Computed values

Q: What does HSE06 give for magnesium on the aluminum site adjacent to a hydrogen interstitial defect in θ-aluminium oxide (space group C2/m, no. 12) (net charge +1, electron spin 1/2, host Al site with 6 bonds to O averaging 1.93 Å, symmetry close to C1) (remark: HSE06, which gave the structure, may spread the hole too far)?
A: The net unpaired spin on all aluminum atoms combined is -0.01 electrons, the net unpaired spin on all hydrogen atoms combined is 0.00 electrons, the net unpaired spin on all magnesium atoms combined is 0.00 electrons and the net unpaired spin on all oxygen atoms combined is 1.02 electrons.

Task: estimate the r²SCAN on HSE06 geometries result for Be on Al's site next to a vacancy of N in wurtzite AlN (space group P63mc) (charge +1, spin 1/2, about Cs symmetry).
Answer: net unpaired spin on all aluminum atoms combined 0.67 electrons, net unpaired spin on all beryllium atoms combined 0.05 electrons and net unpaired spin on all nitrogen atoms combined 0.29 electrons